Calculations on a Sr-on-Hf substitution next to a W-on-Hf substitution in monoclinic HfO₂ (charge -2, spin 1, about C1 symmetry, nucleus: Hf with 7 O at 2.04 to 2.24 Å, 3.39 Å from the atom with the most spin) with r²SCAN on HSE06 geometries (remark: hardly checked against measurements for such a metal; the isotropic part lacks core polarization) yield an isotropic ¹⁷⁷Hf hyperfine coupling a of 8.21 MHz and an axial ¹⁷⁷Hf hyperfine coupling b (A∥ = a + 2b) of 0.21 MHz.